Calculated properties

## triclinic CaZrSiGeO7 (space group P1, #1)
rigid-ion Morse (force field) results
remark: doubtful: the cell and its end members may not have kept one structure
ΔE_mix vs. C2 CaZrSi2O7 and C2 CaZrGe2O7: -0.001 meV per atom